Computed values

- BN, recoiling N atom, hexagonal BN structure, bonded to 3 B, 192-atom cell at 0 K, at r2SCAN+rVV10's lattice, kicked along [0.16 -1 0.84 0.47], 60° from pointing at a bonded neighbour, on a line that passes 1.0 Å from the N atom 4.2 Å ahead: r2SCAN molecular dynamics peak kinetic energy of any non-PKA atom (11.9 eV recoil) 0.8 eV, peak kinetic energy of any non-PKA atom (14.3 eV recoil) 1.2 eV, peak kinetic energy of any non-PKA atom (17.2 eV recoil) 1.4 eV, peak kinetic energy of any non-PKA atom (20.6 eV recoil) 1.6 eV, peak kinetic energy of any non-PKA atom (22.6 eV recoil) 1.6 eV, peak kinetic energy of any non-PKA atom (24.8 eV recoil) 1.3 eV
- the gas-phase dissociative ionization e⁻ + SnMe3(NiPr2) → SnMe2(NiPr2)⁺ + CH3 + 2 e⁻: B2GP-PLYP-D3(BJ)//ωB97X-D3(BJ) (remark: not checked against measurements) thermochemical onset at 0 K 8.48 eV
- ferroelectric orthorhombic hafnia, complex formed by Si at the Hf position and Mg at the Hf position (SiHf–MgHf), charge -3, spin 1/2, about C1 symmetry, nucleus: Mg with 6 O at 2.11 to 2.27 Å, part of the defect, 3.19 Å from the atom with the most spin: r2SCAN on HSE06 geometries (remark: the electron may be partly the host's own; the sign means little, as η is near 1) ²⁵Mg quadrupolar coupling constant CQ 4.38 MHz
- boron carbide [Cm], Pd at an interstitial site (Pdᵢ): DD-RSH-CAM (remark: a lower state may be missing; less sure for a partly filled d or f shell; this method missed its lab check) (0/+) defect level above the top of the valence band 0.79 eV, (0/+) defect level below the bottom of the conduction band 3.23 eV, (2-/0) defect level above the top of the valence band 3.43 eV, (2-/0) defect level below the bottom of the conduction band 0.58 eV
- bulk CuCl [F-43m], etch reaction CuCl(s) + H(Me2amd)(g) → Cu(Me2amd)(g) + HCl(g) (Me2amd = N,N'-dimethylacetamidinate): rev-vdW-DF2//r2SCAN+rVV10 (remark: only r2SCAN+rVV10 has a lab check's verdict) overall reaction energy, normalised to the number of atoms removed 3.09 eV
- a-InGaZnO (In:Ga:Zn = 5:1:3), O atom (bonded to 1 In, 1 Ga and 2 Zn; 2.78 Å from the defect) at an O vacancy holding two H (charge +2; as one H on metal and a hydroxyl; the missing O was bonded to 2 In, 1 Ga and 1 Zn; nearest metals In at 2.2 Å, Zn at 2.2 Å, In at 2.3 Å, Ga at 2.3 Å and In at 3.4 Å): DFT (r2SCAN) (remark: not checked against measurements; a learned potential made the glass; without the cell's charged background, about 0.2 eV higher per unit of positive charge; with the core hole its sign may differ) initial-state chemical shift of the O 1s binding energy from its mean in the defect-free film 0.21 eV, O 1s binding energy shift in the initial-state approximation, relative to the same atom without the defect 0.28 eV
- first intermediate in the aqueous cleavage of the Ge-O bond of Ge(OH)F2-OSiH3 (a cluster model of SiGe's oxide) by HF2⁻, 3 further explicit waters, etchant at 1 mol/L, associative path; at this point: adduct: ωB97M-V/SMD//B3LYP-D4 Wiberg bond index of the Ge–O bond to the leaving group 0.67, charge of the central Ge in Knizia's intrinsic atomic orbital scheme 1.85 e, IAO partial charge of the leaving oxygen atom -0.97 e
- wurtzite GaN [P63mc], Be on Ga's site next to interstitial H, charge 0, atom: Be with 3 N at 1.70 Å, part of the defect: DFT (r2SCAN) QTAIM atomic charge of Be in the ground state 1.69 e